Simulation summary

When Zn₂SeS (I4̄2d) (shells: S 3p Se 4p Zn 3d) is calculated with PBEsol-1/2 on S 3p, Se 4p and Zn 3d, the excess of the least direct gap over the band gap in PBEsol-1/2 on S 3p, Se 4p and Zn 3d is 0.00 eV.